Simulation summary

Ba2SiN2Cl2 in C2/m by PBE (remark: doubtful) → mean distance from the Ba site to its 3 nearest neighbours 2.744 Å